RPBE gives the (11-21) surface of Cu2Ga (P-62m) (remark: on the second side of (11−21), nearest to Cu and Ga) a dissociative adsorption barrier of gas-phase CO2 (RPBE) of 1.37 eV, a transition-state energy E_TS for dissociative adsorption of CO2 with the RPBE functional of 1.37 eV and a RPBE energy of CO2 fragments coadsorbed on neighboring sites of 0.98 eV.